Simulation summary

When Ge on C's site next to O on C's site in C [Fd-3m] is calculated with r²SCAN, the charge-state transition level (+/2+) referenced to the VBM is -0.21 eV, the charge-state transition level (0/+) referenced to the VBM is 1.69 eV, the charge-state transition level (−/0) referenced to the VBM is 2.96 eV and the charge-state transition level (2−/−) referenced to the VBM is 4.00 eV.
When a substitutional Zr impurity at the Sc site (ZrSc) in ScIn(BO$_3$)$_2$ [R-3] (growth conditions giving the lowest defect formation energy) is calculated with r2SCAN with HSE06 band edges (remark: further charges may be stable), the formation energy with the Fermi level at midgap is -0.16 eV.
We ran HSE on the (001) surface of Ba2ZnSbP [P21/m] (ending in Ba over Sb, from the bulk band edges) and found that its ionization energy is 2.43 eV.
When an O interstitial (O$_\text{i}$) in wolframite-type ScNbO$_4$ is calculated with r2SCAN with HSE06 band edges, the number of unpaired electrons in the +2 charge state is 0.00, the number of unpaired electrons in the +1 charge state is 1, the number of unpaired electrons in the 0 charge state is 0.00 and the number of unpaired electrons in the -2 charge state is 0.00.